DFT results

crystal & space group & system & functional & remark & result \\
\hline
gas-phase reaction Mo(CO)5 + Si(NH2)4 → MoH(NHSi(NH2)3)(CO)5 & - & second reactant: a molecular model of an amino group; surface modeled: silicon nitride & transition-state theory with Eckart tunneling on r2SCAN-D4//ωB97X-D3(BJ) & not checked against measurements; the pair has a much lower bound form, so the molecule may stay on the site instead & log10 rate constant (cm3 molecule-1 s-1, 100 °C, high-P limit) -27.0; log10 rate constant (cm3 molecule-1 s-1, 200 °C, high-P limit) -24.4; log10 rate constant (cm3 molecule-1 s-1, 300 °C, high-P limit) -22.7; log10 rate constant (cm3 molecule-1 s-1, 400 °C, high-P limit) -21.5 \\
surface reaction Ta(CH3CH(CH2)CH3)(CH3)3Cl(ads) → Ta(CH3)3Cl(ads) + CH3CH(CH2)CH3(ads) on Al-terminated Al3Ta(110) & - & - & rev-vdW-DF2 & this method puts whole depositions too far uphill & reaction energy for separately adsorbed reactants and products -1.13 eV \\
ethylenediamine-assisted hydrolysis of the Si–N bond in the silicon nitride cluster model Si(NHSiH3)2(OH)-NHSiH3 in aqueous solution & - & 3 additional explicit water molecules, 1 M etchant, associative mechanism & PBE0-D3(BJ)/SMD//B3LYP-D4 & this method missed its lab check; in ωB97M-V/SMD it lies below a neighboring minimum, so is no barrier from that side & relative Gibbs energy of TS2 (hydrogen transfer, 25 °C, separated reactants as zero) 55.0 kJ mol⁻¹; ΔG(TS4) vs. separated reactants (Si–N cleavage, 25 °C) 32.9 kJ mol⁻¹ \\
amorphous InGaZnO4 of low density (4.75 g/cm³) & - & Ga atom (bonded to 4 O; 2.65 Å from the defect) at interstitial H (charge +1; as a hydroxyl; nearest metals Zn at 2.4 Å, Zn at 2.4 Å, Ga at 2.7 Å, In at 2.9 Å and Zn at 3.4 Å) & HSE06 on r2SCAN geometries & such values missed their lab check; a learned potential made the glass & ⁷¹Ga C_Q 21.8 MHz \\
clean Ag(111) & - & ordered monolayer of the carboxylic acid C9H18O2 (R-COOH → RCOO* + ½ H2, R = octyl) & r2SCAN+rVV10 on rev-vdW-DF2 geometries & not checked against measurements; a small difference, which magnifies errors & differential reaction energy per molecule from 3.97 to 4.63 molecules/nm² (negative = favorable) -1.1 eV; differential reaction energy per molecule from 4.63 to 5.56 molecules/nm² (negative = favorable) -1.5 eV \\
5-atom Cu cluster on α-SiO2(101) (cristobalite) with a surface F density of 4.9 nm⁻² & - & lowest-energy geometry found, no chemical reaction with the support & PBEsol & the same calculation in r2SCAN+rVV10 missed its lab check & energy per atom to break the cluster up completely into isolated adatoms on the surface 1.92 eV; E_detach (one atom to an isolated adatom) 2.38 eV; energy per atom above the bulk-metal reference 2.07 eV; average energy per atom needed to remove all atoms of the cluster from the surface to vacuum as free atoms 2.01 eV; E_3 + E_2 − E_N (adsorbed clusters, N the total number of atoms) 2.52 eV \\
GaN & P63mc, #186 & ordered Be-for-Ga substitution (1 per 8 Ga sites), wurtzite phase, neutral Ga7BeN8 cell with P3m1 symmetry & RPBE & - & lattice constant a_avg expressed for the parent unit cell 3.198 angstrom; c_avg (host-cell basis) 5.211 angstrom \\
F-covered Cu(110) at a coverage of 11.2 F atoms/nm², starting from the clean surface & - & reaction 1/2 F2(g) → F(surface), 0.72 nm² surface cell & rev-vdW-DF2//r2SCAN+rVV10 & r2SCAN+rVV10 missed its lab check; a rebuilt layer, which a real surface needn't reach & mean ΔE_rxn from zero up to this coverage -2.80 eV; mean energy change of the reaction on going from 8.4 nm⁻² to this coverage -2.47 eV \\
reaction Mo(N(CH3)2)3(NH2)* → Mo(N(CH3)2)2(NH2)* + N(CH3)2* on Mo/N-terminated β-Mo2N(001) & - & - & RPBE//rev-vdW-DF2 & this method puts whole depositions too far uphill & reaction energy for separately adsorbed reactants and products -0.52 eV \\
antiparallel bilayer of CdI2-type CaCl2 on InSe sliding from AbbA BaC to AbbA CbA stacking & - & stacking sequence read from the bottom up, capital letters denote anions, lattice-matched by strain & r2SCAN+rVV10 & not checked against measurements & sliding barrier (out of AbbA BaC stacking) 19.62 meV per unit cell; sliding barrier per area (out of AbbA BaC stacking) 1.398 meV/Å²; sliding barrier (out of AbbA CbA stacking) 13.23 meV per unit cell; peak interlayer shear stress (out of AbbA BaC stacking) 286 MPa \\
gaseous NiI2⁻ & - & doublet, anion of: nickel diiodide & ωB97X-D3(BJ) & - & Hirshfeld charge of the nickel atom -0.08 e; Hirshfeld partial charge on each iodine atom -0.46 e; Hirshfeld spin population on the Ni atom 1.01; Hirshfeld atomic spin population of each I -0.01 \\
Si2Ti & Fddd, #70 & stoichiometric, a < b < c & r2SCAN + transition-state theory with r2SCAN vibrations & this method missed its lab check on diffusion in compounds; leaves out a mechanism that could be faster; a lower path may exist & Arrhenius activation energy of the a-axis net-transport diffusion coefficient (not the tracer one) of Ti at 300 °C 4.84 eV; log10 of the mass-transport (non-tracer) diffusion coefficient of Ti along the a axis in cm²/s at 100 °C -64.8; log10 of the mass-transport (non-tracer) diffusion coefficient of Ti along the a axis in cm²/s at 300 °C -42.1; log10 of the mass-transport (non-tracer) diffusion coefficient of Ti along the a axis in cm²/s at 400 °C -35.8; pre-exponential factor of the net-transport (not tracer) diffusion coefficient of Ti along a 3 cm²/s; V_a of D_Ti parallel to the a-axis (net-transport diffusivity, not tracer) 0.72 atomic volumes \\
bare Ru(0001) & - & HfI4 adsorbed on a full inhibitor layer of bis(dimethylamino)dimethylsilane (bound by SiMe2(NMe2)2 → SiC6H17N2* + ½ H2; 1.9 per nm²), 1.57 nm² cell & optB88-vdW//r2SCAN+rVV10 & not checked against measurements; it binds more strongly between the inhibitors & adsorption energy of the intact molecule, negative when bound -0.62 eV \\
AlN & - & interstitial H atom, charge -1, atom: Al with 1 H at 1.74 Å and 4 N at 1.91 to 1.98 Å, 1.7 Å from the defect & r2SCAN & - & QTAIM atomic charge of Al in the ground state 2.41 e; shift in the QTAIM atomic charge of Al from its value in the defect-free crystal 0.01 e \\
glassy Ga2O3 & - & Ga atom (neighbours O at 1.90, 1.94, 1.95, 1.97, 1.99 and 2.21 Å; nearest metal Ga at 2.94 Å; 4.88 Å from the defect) at an O vacancy (charge +1; the missing O was bonded to 3 Ga; nearest metals Ga at 1.9 Å, Ga at 2.0 Å, Ga at 2.2 Å, Ga at 3.1 Å and Ga at 3.3 Å) & LAK on r2SCAN geometries & a learned potential made the glass; this form is never the stable one in HSE06 & s-like net spin within the atom's PAW radius 0.003 electrons; l = 1 projected spin population in the atom's PAW augmentation sphere 0.002 electrons; d-orbital spin population in the atom's PAW sphere 0.001 electrons \\
an O vacancy holding one H in amorphous In-Ga-Zn oxide (In:Ga:Zn = 1:1:2) & - & mean over sites & HSE06 & a learned potential made the glass; not checked against measurements; leaves out levels buried in the valence band, so may be too shallow; some of its traps are shallow in r2SCAN, and may ionise in a larger cell & E_KS − E_CBM for the filled defect level, q = -1 -0.92 eV \\